We ran r²SCAN+rVV10 on Zr-substituted wurtzite AlN (cation-site fraction 6.25%) with compensating cation vacancies (cation-site fraction 2.08%) ((0001) film at 0% biaxial strain, one quasi-random Al44Zr3N48 cell) (remark: not checked against measurements) and found that its lattice parameter a is 3.149 Å and its c-axis lattice parameter is 4.957 Å.
When an isolated pair of neutral O and Zr atoms (lowest electronic state found, head-on collision, by centre-of-mass energy) is calculated with scalar-relativistic CCSD(T) (remark: not checked against measurements; less sure, as one determinant describes the pair poorly), the r_min at 300 eV is 0.644 Å.
We ran DFT-LDA on a (110) superlattice of rock-salt SrO and BaO (3 and 1 cation planes in turn, stress-free, space group Pmmm, pseudocubic axes a ≤ b) (remark: the same calculation in PBEsol on the r2SCAN+rVV10 structure missed its lab check) and found that its electronic dielectric constant along a is 4.00, its clamped-ion permittivity along the b axis is 4.00 and its c-axis electronic dielectric constant is 4.01.
When gaseous Pd(CO) (name: carbonylpalladium) is calculated with binary-encounter-Bethe (BEB) theory on Hartree-Fock orbitals with an ωB97M-V threshold (remark: not checked against measurements; Hartree-Fock's electronic state may differ from DFT's), the total electron-impact ionization cross section at 70 eV is 8.74 Å², the total electron-impact ionization cross section at 100 eV is 8.80 Å², the total electron-impact ionization cross section at 200 eV is 7.47 Å², the total electron-impact ionization cross section at 500 eV is 4.67 Å² and the total electron-impact ionization cross section at 1000 eV is 2.90 Å².
When gaseous AlMe(O2CH)⁺ (singlet, cation of: (formato)(methyl)aluminium) is calculated with ωB97X-D3(BJ), the Hirshfeld charge of the aluminum atom is 0.94 e, the total Hirshfeld charge of the methyl group is 0.03 e and the Hirshfeld charge on the formato ligand is 0.04 e.
When an In atom (with a share of the trapped electrons; neighbours O at 2.08, 2.11 and 2.13 Å; nearest metal Zn at 2.63 Å; 3.43 Å from the defect) at interstitial H (charge -1; as a hydroxyl; nearest metals Zn at 2.3 Å, Zn at 2.3 Å, Zn at 2.5 Å, In at 2.7 Å and In at 3.1 Å) in amorphous In-Ga-Zn-O (In:Ga:Zn = 4:2:3) is calculated with LAK ΔSCF on r²SCAN geometries (remark: not checked against measurements; a learned potential made the glass; it may ionize in a larger cell; metals trap two of the electrons, and in HSE06 such forms are almost never as stable as charge +1; without the cell's charged background, about 0.2 eV higher per unit of positive charge), the In 3d core-level binding energy shift relative to the In average in the defect-free film is -1.00 eV.
When the point defect Zn_Ga in beta-Ga2O3 in C2/m (charge +1, spin 1, on the Ga site with 4 O at a mean 1.84 Å, about Cs symmetry, nucleus: Ga with 6 O at 1.92 to 2.06 Å, 2.04 Å from the atom with the most spin, mean of 2 alike) is calculated with PBEsol on HSE06 geometries, the atomic spin population (Voronoi partitioning) is -0.004 electrons.
We ran CCSD(T)//PBE0-D3(BJ) on the gas-phase reaction CrI2 → CrI + I (remark: the program warned about an electronic state) and found that its bond dissociation enthalpy (BDE) at 298 K is 231.0 kJ mol⁻¹.
When gaseous PbS (name: lead monosulfide) is calculated with binary-encounter-Bethe (BEB) theory on Hartree-Fock orbitals with an ωB97M-V threshold (remark: not checked against measurements; too low, as an outer core shell is left out), the Maxwellian EII rate coefficient at kT_e = 2 eV is 9.2e-16 m³/s, the Maxwellian EII rate coefficient at kT_e = 3 eV is 5.5e-15 m³/s, the Maxwellian EII rate coefficient at kT_e = 5 eV is 2.6e-14 m³/s and the Maxwellian EII rate coefficient at kT_e = 10 eV is 9.6e-14 m³/s.
When the etch step (*Si)SiCl3 + HF(g) → *SiH + SiCl3F(g) (HF breaking the last Si-Si back bond) on Si(111) covered by 1 ML H (one per top Si atom) (1.15 nm² cell) is calculated with rev-vdW-DF2//r²SCAN+rVV10 (remark: r2SCAN+rVV10 missed its lab check on barriers), the activation barrier relative to the adsorbed state is 1.78 eV, the transition-state energy vs. reactants at infinite separation is 1.59 eV and the backward barrier from the adsorbed product state is 2.61 eV.
We ran RPBE-D3//r²SCAN+rVV10 on 1-dimethylamino-2-methyl-2-propanol adsorbed on α-cristobalite SiO2(101) with 4.9 single silanols per nm² (coverage 0.61 per nm², intact) (remark: the same calculation in r2SCAN+rVV10 missed its lab check) and found that its binding energy to the surface (negative if bound) is -1.16 eV.
When polar orthorhombic (Pca21) HfO2 ((011) film at -1% biaxial strain, lowest unconstrained path found for polarization reversal in 32 formula units) is calculated with r²SCAN+rVV10 (remark: not checked against measurements), the ΔE_sw (switching barrier) is 36.7 meV per formula unit.
We ran ωB97M-V//ωB97X-D3(BJ) on gaseous VOBr3 (name: tribromooxovanadium) (remark: not checked against measurements; unsure, as CCSD(T) disagrees) and found that its electron affinity (vertical) is 3.38 eV, its AEA is 3.91 eV and its first VDE of the corresponding monoanion is 4.34 eV.
When an O atom (bonded to 1 In, 1 Ga and 2 Zn; 3.61 Å from the defect) at interstitial H (charge -1; as a hydroxyl; nearest metals Zn at 2.6 Å, Zn at 2.6 Å, Ga at 2.6 Å, Ga at 2.6 Å and In at 2.9 Å) in amorphous In-Ga-Zn-O (In:Ga:Zn = 1:1:2) is calculated with HSE06 on r²SCAN geometries (remark: such values missed their lab check; a learned potential made the glass; metals trap two of the electrons, and in HSE06 such forms are almost never as stable as charge +1; includes a lasting rearrangement of the glass), the ¹⁷O quadrupole coupling constant (C_Q) is 4.16 MHz.
When layered hexagonal (held flat) AlN with Sc on 25% of the cation sites, with the dopants filling whole columns along c (stress-free, Al36Sc12N48 cell) is calculated with DFT-LDA (remark: the same calculation in HSE06 missed its lab check), the computed band gap (counting any defect levels) is 1.35 eV.
When the reaction MoO2I⁺(g) → MoOI(g) + O⁺(g) is calculated with ωB97M-V//ωB97X-D3(BJ) (remark: not checked against measurements), the dissociation energy at 0 K is 10.70 eV.
We ran LAK on r²SCAN geometries on an O atom (of a hydroxyl; neighbours In at 2.14 Å (which has 6 O), In at 2.17 Å (6 O), In at 2.20 Å (5 O); H at 1.044 Å; 1.04 Å from the defect) at interstitial H (charge +1; as a hydroxyl; nearest metals In at 2.5 Å, In at 2.6 Å, In at 2.7 Å, In at 2.7 Å and In at 2.7 Å) in In2O3 in the amorphous phase (remark: such values missed their lab check; a learned potential made the glass; the sign means little, as η is near 1) and found that its ¹⁷O quadrupole coupling constant (C_Q) is -3.15 MHz and its asymmetry η_Q of the quadrupole coupling tensor is 0.82.
When a Ga atom (bonded to 5 O; 3.61 Å from the defect) at interstitial H (charge +1; as a hydroxyl; nearest metals Ga at 2.5 Å, In at 2.7 Å, Zn at 3.0 Å, In at 3.2 Å and Ga at 3.6 Å) in amorphous InGaZnO4 (cooled at 270 K/ps) is calculated with r2SCAN meta-GGA (remark: not checked against measurements; a learned potential made the glass; without the cell's charged background, about 0.2 eV higher per unit of positive charge; with the core hole its sign may differ), the Ga 1s binding energy shift without final-state effects, relative to the Ga average in the defect-free film is -0.13 eV and the Ga 1s binding energy shift without final-state effects, relative to the same atom in the absence of the defect is -0.13 eV.
We ran ωB97M-V/SMD//B3LYP-D4 with 12 explicit outer waters and a learned potential's vibrations on the aqueous conversion of [CdCl3(H2O)3]⁻ (octahedral, singlet) to [CdCl3(H2O)]⁻ (tetrahedral, singlet) (balanced by liquid water) (remark: not checked against measurements; unsure by about 10 kJ/mol) and found that its standard Gibbs free energy change at 25 °C is 8.0 kJ mol⁻¹.
We ran ωB97M-V//r²SCAN+rVV10 on the reaction O-H* + O-HfCl3* → (O)2HfCl2* + HCl (later ligand exchange; following O-H* + HfCl4 → O-HfCl3* + HCl; the grafted Hf is bonded to one O and two OH of the surface) on hydroxylated α-Al2O3(0001), with 15.3 bridging OH per nm² (1.37 nm² cell) (remark: r2SCAN+rVV10 missed its lab check on barriers; a lower path may exist) and found that its barrier height is 1.87 eV, its reverse activation barrier with an intermediate as starting state is 0.89 eV and its ΔE‡_overall, largest rise from any state to a subsequent one, desorption step included is 2.20 eV.
We ran r2SCAN meta-GGA on cubic rocksalt (B1) AlN with zinc and zirconium substituting 12.5% and 12.5% of the cations, respectively (stress-free, one quasi-random Al36Zn6Zr6N48 cell) (remark: not checked against measurements) and found that its lattice parameter a is 4.176 Å.
We ran harmonic transition-state theory on r²SCAN+rVV10//rev-vdW-DF2 on C6* chain scission to CCCCC* and C* over Si-terminated CoSi2(111) (chain-C6: a chain of bare carbon atoms) (remark: the same calculation in rev-vdW-DF2 missed its lab check on barriers; the surface itself rearranges) and found that its log10(k_1/s⁻¹), forward step, T = 200 °C is -1.1, its log10(k_1/s⁻¹), forward step, T = 300 °C is 1.4 and its log10(k_1/s⁻¹), forward step, T = 400 °C is 3.2.
When the reaction SiH3Cl(g) → SiH3* + Cl* (dissociative adsorption) at two neighbouring top atoms (bare Si and bare Si) on 4H-SiC (0001) surface with the remaining sites H-covered (0.98 nm² cell) is calculated with transition-state theory on r²SCAN+rVV10 (remark: this method missed its lab check on barriers; a spin crossing wasn't calculated; its electronic state is in doubt), the log10 r (r in s⁻¹ per free site), from the gas phase at 1 Torr and 1100 °C is 2.9, the log10 r (r in s⁻¹ per free site), from the gas phase at 1 Torr and 1350 °C is 3.0 and the log10 r (r in s⁻¹ per free site), from the gas phase at 1 Torr and 1600 °C is 3.1.
We ran B2GP-PLYP-D3(BJ)//ωB97X-D3(BJ) on gaseous ZrClI (name: chloroiodozirconium) (remark: not checked against measurements; a ground state's spin is unsure; probably a little low, as the bonds to iodine come out too short) and found that its first VDE of the corresponding monoanion is 1.54 eV.